When In2SeS (R3m) is calculated with PBE+D3(BJ) (remark: without LO-TO splitting), the ω_max(Γ) is 264 1/cm.

When the neutral scandium vacancy (site 2 of 2) in Sc3LaN4 (Cmmm, no. 65) (supercell size: 32 atoms) is calculated with r2SCAN, the calculated HOMO-LUMO gap is 0.000 eV.

We ran r2SCANh on gold replacing mercury in ordered Hg0.5Zn0.5S (P63mc, no. 186) (site fraction 1/8) (remark: doubtful) and found that its net magnetic moment of the simulation cell (spin only) is 0.000 μB and its largest on-site spin moment is 0.000 μB.

When neutral interstitial nitrogen in AlN (36-atom supercell, N-rich conditions) is calculated with PBEsol (remark: doubtful: it includes the strain energy of another functional's geometry), the defect formation enthalpy ΔHf is 4.46 eV.